reaction Rh(C2H5)* → Rh* + C2H5* on Al/Rh-terminated RhAl(110); optB88-vdW//rev-vdW-DF2 (remark: this method puts whole depositions too far uphill); reaction energy at infinite separation of the adsorbed species 0.39 eV
the aqueous equilibrium [Ru(NO3)(H2O)5]²⁺ + NO3⁻ ⇌ [Ru(NO3)2(H2O)4]⁺ + H2O, ligand, in any protonation state: nitrate; LC-ωPBE-D3(BJ)/SMD//B3LYP-D4 with no outer waters (remark: the same calculation in ωB97M-V/SMD missed its lab check; the method's mean absolute error on like measurements is 8.8 log units); decadic logarithm of the complexation constant at 25 °C 3.2
bimolecular gas-phase exchange AlCl3 + Si2H6 → AlHCl2 + SiH3SiH2Cl; transition-state theory with Eckart tunneling on r2SCAN-D4//ωB97X-D3(BJ) (remark: not checked against measurements); log₁₀ of the second-order rate constant (cm³ molecule⁻¹ s⁻¹) in the infinite-pressure limit at 100 °C -22.4; log₁₀ of the second-order rate constant (cm³ molecule⁻¹ s⁻¹) in the infinite-pressure limit at 200 °C -20.7; log₁₀ of the second-order rate constant (cm³ molecule⁻¹ s⁻¹) in the infinite-pressure limit at 300 °C -19.5; log₁₀ of the second-order rate constant (cm³ molecule⁻¹ s⁻¹) in the infinite-pressure limit at 400 °C -18.7
dried amorphous SiO2, with strained, exposed Si and 1.4 free OH per nm², reaction GeH4 → GeH3* + H* (with the H going to the surface's O, opening one of the surface's Si-O bonds), 1.45 nm² cell, gas at 10 Pa; transition-state theory on ωB97M-V//r2SCAN+rVV10 (remark: r2SCAN+rVV10 missed its lab check on sticking probabilities; one patch of a glass that a learned potential made; the slab has a lower form); log10(net TOF / s⁻¹) at 150 °C, without competing reactions -12.6; log10(net TOF / s⁻¹) at 250 °C, without competing reactions -9.8; log10(net TOF / s⁻¹) at 350 °C, without competing reactions -7.9; log10(net TOF / s⁻¹) at 450 °C, without competing reactions -6.5
CoSi2(111) without adsorbates, its outer trilayer consisting of one Co plane between two Si planes, Si atom (bonded to H and 3 N) of intact adsorbed SiH(NMe2)3, coverage 0.91 per nm²; r2SCAN ΔSCF on r2SCAN+rVV10 geometries (remark: not checked against measurements; at best metastable, as a reacted form is lower); initial-state part of the Si 2p3/2 shift (relative to Si bonded to H and 3 N in gaseous SiH(NMe2)3, after adding the adsorbate-free surface's work function) 3.58 eV
monoclinic ZrO2(010) between TiN(001) electrodes with 5.5 more O per nm², O atom (bonded to 1 H at 0.97 Å, 1 Ti at 2.06 Å and 1 Zr at 2.12 Å; bonded to the added H; 1.9 Å into the monoclinic ZrO2(010) from the electrode's outer plane) at interstitial H (2.0 Å into the monoclinic ZrO2(010) from the electrode's outer plane) in a stack; DFT (r2SCAN) (remark: one small model of the interface); q_Bader(O) in the ground state -1.29 e; number of screening electrons drawn onto the core-hole atom in states within roughly 1 eV of the Fermi energy 0.00
free pair of neutral iron atoms, lowest electronic state found, spin-unrestricted; scalar-relativistic r2SCAN; ⟨S²⟩ at 1.2 Å 0.65; ⟨S²⟩ at 1.3 Å 2.01; ⟨S²⟩ at 1.4 Å 6.04; ⟨S²⟩ at 1.5 Å 6.05; ⟨S²⟩ at 1.6 Å 6.06; ⟨S²⟩ at 1.8 Å 12.13
gas-phase ligand exchange InCp + AlH3 → InH + AlH2Cp; PBE0-D3(BJ)//ωB97X-D3(BJ) (remark: not checked against measurements); molar reaction enthalpy ΔrH at T = 298 K 74.7 kJ/mol
free pair of neutral yttrium atoms, lowest electronic state found, relative to the separate atoms; scalar-relativistic LDA (remark: not checked against measurements); pair potential V(r) at r = 2.2 Å -1.081 eV; pair potential V(r) at r = 2.4 Å -1.641 eV; pair potential V(r) at r = 2.6 Å -1.931 eV
isolated neutral Ni–Hg diatomic system, lowest electronic state found, positive if the Hg end is positive; scalar-relativistic r2SCAN; electric dipole moment μ(r = 1.4 Å) 0.09 D; electric dipole moment μ(r = 1.5 Å) -0.20 D; electric dipole moment μ(r = 1.6 Å) -0.13 D; electric dipole moment μ(r = 1.8 Å) 0.44 D; electric dipole moment μ(r = 2 Å) 0.53 D; electric dipole moment μ(r = 2.2 Å) 0.59 D
polar orthorhombic (Pca21) HfO2, stress-free; DFT (PBEsol); calculated Eg 4.4 eV
amorphous InGaZnO4 quenched at 3 K/ps, O atom (bonded to 1 In, 1 Ga and 2 Zn; 2.84 Å from the defect) at an O vacancy holding one H (charge +1; as H on metal; the missing O was bonded to 3 In and 1 Zn; nearest metals In at 2.1 Å, In at 2.1 Å, In at 2.5 Å, Zn at 2.7 Å and Ga at 3.1 Å); LAK on r2SCAN geometries (remark: such values missed their lab check; a learned potential made the glass; the sign means little, as η is near 1); NQCC C_Q for ¹⁷O 2.35 MHz